First-principles data

[r2SCAN+U and HSE06] Rb3FeO3 [C2/m]: ε∞ = 2.99, lattice contribution to the permittivity ε_latt = 6.17, optical refractive index = 1.73, double refraction = 0.131, below-bandgap Fresnel reflectance = 0.071, electronic polarizability = 13.5 Å³ per formula unit
[r2SCAN and r2SCAN+rVV10] GeAsSe [Pnna]: ε∞ = 8.72, lattice contribution to the permittivity ε_latt = 2.08, optical refractive index = 2.95, double refraction = 0.398, below-bandgap Fresnel reflectance = 0.244, electronic polarizability = 13.3 Å³ per formula unit
[HSE06] KEuPdO3 [C2/m]: ε∞ = 4.49, optical refractive index = 2.12, double refraction = 0.347, below-bandgap Fresnel reflectance = 0.129, electronic polarizability = 11.7 Å³ per formula unit
[HSE06] BaAgAuGeS4 [C2]: ε∞ = 5.81, optical refractive index = 2.41, double refraction = 0.204, below-bandgap Fresnel reflectance = 0.171, electronic polarizability = 28.2 Å³ per formula unit
[HSE06] BaAg2GeSeS3 [Cm]: ε∞ = 5.92, optical refractive index = 2.43, double refraction = 0.221, below-bandgap Fresnel reflectance = 0.174, electronic polarizability = 28.4 Å³ per formula unit
[HSE06] Sr9Ni7O21 [R-3c]: ε∞ = 4.72, optical refractive index = 2.17, double refraction = 0.358, below-bandgap Fresnel reflectance = 0.137, electronic polarizability = 61.3 Å³ per formula unit
[r²SCAN] NaPTeO5 [P-1]: ε∞ = 3.26, lattice contribution to the permittivity ε_latt = 8.41, optical refractive index = 1.80, double refraction = 0.264, below-bandgap Fresnel reflectance = 0.082, electronic polarizability = 10.9 Å³ per formula unit
[r²SCAN] KBaVO4 [Pnma] (remark: has imaginary modes): ε∞ = 3.19, lattice contribution to the permittivity ε_latt = 8.00, optical refractive index = 1.79, double refraction = 0.038, below-bandgap Fresnel reflectance = 0.080, electronic polarizability = 12.0 Å³ per formula unit